Calculated properties

O vacancy with 2 added F atoms near the amorphous Al2O3/amorphous InGaZn4O7 interface, z = 0.4 Å into amorphous Al2O3, with z = 0 at interface 2 | r2SCAN (remark: one site in one model; a nearby site is lower; a lower state of another sort isn't counted; includes a wider rearrangement of the stack; an unsure charge correction; a lower structure may be missing; not checked against measurements) | binding energy (positive if bound) relative to 2 separate atoms of interstitial F 3.7 Å into the amorphous Al2O3 (Fermi level at the VBM of amorphous InGaZn4O7) 3.34 eV | binding energy (positive if bound) relative to 2 separate atoms of interstitial F 3.7 Å into the amorphous Al2O3 (Fermi level at mid-gap of amorphous InGaZn4O7) 3.34 eV | binding energy (positive if bound) relative to 2 separate atoms of interstitial F 3.7 Å into the amorphous Al2O3 (Fermi level at the CBM of amorphous InGaZn4O7) 3.34 eV